As substituting for Si at the Σ5 (310)[001] symmetric tilt grain boundary in diamond-cubic Si, charge +1, one solute atom per 0.94 nm² by DFT (PBEsol) (remark: not checked against measurements; no finite-size charge correction) -> segregation energy from a substitutional site in bulk Si (negative if bound) (most stable site) -0.13 eV